Calculations on Al$_5$Ni$_3$ (C2/m, #12) (biaxially strained by +3% in the (001) plane) with r2SCAN (remark: doubtful) yield a shortest distance from Ni to its first shell of neighbours of 2.475 Å.